Computed values

formula, space group, functional, volume per atom [Å³/atom]
Sc2InGa2N5, C2/m, DFT-PBEsol, 10.8